Simulation summary

| crystal | system | theory | remark | result |
|---|---|---|---|---|
| SiH4 adsorbed on Mo(110) precovered with 2.9 (CH3)3CN per nm² | 1.75 nm² cell | rev-vdW-DF2 | it may split as it lands | q_Bader(ads) -0.72 e; ΔΦ_ads -0.02 eV; highest harmonic vibrational frequency of the adsorbate 2092 cm^-1 |
| Br* on clean NiAl(110) | at an adsorbate coverage of 1.08 per square nanometre | r2SCAN+rVV10 | - | total Bader charge summed over the adsorbate atoms, net of nuclear charge -0.62 e; change in work function on adsorption (ΔΦ) -0.12 eV; absolute Hirshfeld spin moment of the adsorbate 0.00 μ_B |
| cyclo[C(CHC)CH(O)CHCHCHCH] adsorbed on Ru(10-15) | - | rev-vdW-DF2 | - | q_Bader(ads) -1.42 e; work function shift on adsorption at 1 adsorbate per 1.35 nm² -0.34 eV; highest harmonic vibrational frequency of the adsorbate 3074 cm^-1 |
| CH₂C adsorbed on the Co(0001) surface | - | rev-vdW-DF2 | - | q_Bader(ads) -0.54 e; work function shift on adsorption at 1 adsorbate per 0.85 nm² -0.28 eV; highest harmonic vibrational frequency of the adsorbate 3065 cm^-1 |
| Mo(CO)6 adsorbed on hydroxylated monoclinic HfO2(-111), with 2.3 terminal OH, 2.3 bridging OH and 2.3 H2O per nm² | coverage 0.76 per nm², intact | r2SCAN+rVV10 | - | total Bader charge summed over the adsorbate atoms, net of nuclear charge -0.01 e; E_vac(after adsorption) − E_vac(before adsorption) -0.30 eV |
| cyclo[CCH(O)CH2CH2CCHCHCH] adsorbed on Rh(111) | - | rev-vdW-DF2 | - | q_Bader(ads) -0.71 e; work function shift on adsorption at 1 adsorbate per 1.01 nm² -0.99 eV; highest harmonic vibrational frequency of the adsorbate 3060 cm^-1 |
| HfBr₄ on a Si(100)-(2×1) slab whose dimers each hold one OH and one H, with all OH on the same side of the row | non-dissociative adsorption, θ = 0.85 nm⁻² | r2SCAN+rVV10 | - | total Bader charge summed over the adsorbate atoms, net of nuclear charge -0.03 e; E_vac(after adsorption) − E_vac(before adsorption) 0.88 eV |
| MoCl₅ on the Si-terminated tetragonal MoSi₂(112) surface at an initial H coverage of 7.3 atoms/nm² | 1.24 nm² surface supercell | rev-vdW-DF2 | the layer rearranges into a higher form than its reference, and a lower one may exist; it may split as it lands | q_Bader(ads) -1.41 e; ΔΦ_ads 0.78 eV; highest harmonic vibrational frequency of the adsorbate 353 cm^-1 |
| MeSO3H adsorbed on bare α-MoO3(010) | non-dissociative adsorption, θ = 0.77 nm⁻² | r2SCAN+rVV10 | - | total Bader charge summed over the adsorbate atoms, net of nuclear charge 0.01 e; E_vac(after adsorption) − E_vac(before adsorption) -0.33 eV |
| Ta((CH3)3CN)(N(CH3)2)3(NH2) adsorbed on N-terminated ε-TaN(10-11) | - | rev-vdW-DF2 | - | q_Bader(ads) -0.64 e; work function shift on adsorption at 1 adsorbate per 1.96 nm² -0.83 eV; highest harmonic vibrational frequency of the adsorbate 3405 cm^-1 |
| cyclic adsorbate cyclo[CCCH₂CH₂CH(O)CHCH₂CH₂] on an Ir(211) slab | - | rev-vdW-DF2 | - | q_Bader(ads) -0.71 e; work function shift on adsorption at 1 adsorbate per 1.09 nm² -0.98 eV; highest harmonic vibrational frequency of the adsorbate 2989 cm^-1 |
| dicobalt hexacarbonyl tert-butylacetylene adsorbed on amorphous SiO2 with 4.1 OH per nm² | coverage 0.69 per nm², intact | r2SCAN+rVV10 | one small patch, and a learned potential made the glass; the surface is metastable, as it has a lower form | total Bader charge summed over the adsorbate atoms, net of nuclear charge 0.02 e; E_vac(after adsorption) − E_vac(before adsorption) 0.19 eV |
| F₂ precursor or gas species adsorbed on hydroxylated anatase TiO₂(001), terminal OH site density 4.7/nm² | non-dissociative adsorption, θ = 0.78 nm⁻² | r2SCAN+rVV10 | the real surface's reconstruction is left out; at best metastable, as a reacted form is lower in r2SCAN+rVV10 | total Bader charge summed over the adsorbate atoms, net of nuclear charge -0.16 e; E_vac(after adsorption) − E_vac(before adsorption) 0.21 eV |
| GaMe3 adsorbed on bare TiN(111), ending in Ti | non-dissociative adsorption, θ = 1.08 nm⁻² | r2SCAN+rVV10 | the slab's magnetism is unchecked; the slab's magnetism is probably much exaggerated; at best metastable, as a reacted form is lower in r2SCAN+rVV10 | total Bader charge summed over the adsorbate atoms, net of nuclear charge -1.18 e; change in work function on adsorption (ΔΦ) -0.68 eV; absolute Hirshfeld spin moment of the adsorbate 0.52 μ_B |
| Si(nPr)(OMe)3 adsorbed on β-Si3N4(0001) with 6.0 F and 6.0 NH per nm² | non-dissociative adsorption, θ = 0.67 nm⁻² | r2SCAN+rVV10 | - | total Bader charge summed over the adsorbate atoms, net of nuclear charge 0.05 e; E_vac(after adsorption) − E_vac(before adsorption) -0.37 eV |
| N₂H₄ adsorbed at the bare (110) facet of RuAl | non-dissociative adsorption, θ = 1.00 nm⁻² | r2SCAN+rVV10 | - | total Bader charge summed over the adsorbate atoms, net of nuclear charge 0.16 e; change in work function on adsorption (ΔΦ) -1.45 eV |
| adsorbed CH₃CH₂CH on the Si termination of C49-TiSi₂(021) (indexed with a < c < b) | - | rev-vdW-DF2 | - | q_Bader(ads) -1.02 e; work function shift on adsorption at 1 adsorbate per 1.36 nm² -0.14 eV; highest harmonic vibrational frequency of the adsorbate 3000 cm^-1 |
| vinyltrimethylsilane adsorbed on hydroxylated α-Al2O3(0001), with 15.3 bridging OH per nm² | non-dissociative adsorption, θ = 0.73 nm⁻² | r2SCAN+rVV10 | - | total Bader charge summed over the adsorbate atoms, net of nuclear charge 0.01 e; E_vac(after adsorption) − E_vac(before adsorption) -0.01 eV |
| Mo(NMe2)4 adsorbed on amorphous Si2N2O with 1.7 NH2, 3.4 OH and 3.4 NH per nm² | non-dissociative adsorption, θ = 0.85 nm⁻² | r2SCAN+rVV10 | one small patch, and a learned potential made the glass; the surface is metastable, as it has a lower form | total Bader charge summed over the adsorbate atoms, net of nuclear charge 0.06 e; E_vac(after adsorption) − E_vac(before adsorption) -0.59 eV |
| SiH₃Cl bound to hydroxylated monoclinic ZrO₂(1̄11), areal density of bridging OH 4.5/nm² | non-dissociative adsorption, θ = 0.75 nm⁻² | r2SCAN+rVV10 | a bond of the surface opens | total Bader charge summed over the adsorbate atoms, net of nuclear charge 0.16 e; E_vac(after adsorption) − E_vac(before adsorption) 0.55 eV |